| Compound | Space group | System | Functional | Magnetic moment [μB per atom] |
|---|---|---|---|---|
| CaRuO3 | Pnma | (001) surface, 10.6 Å film | HSEsol | 0.40 |
| NaNpCO5 | Pmn21 | - | HSEsol | 0.25 |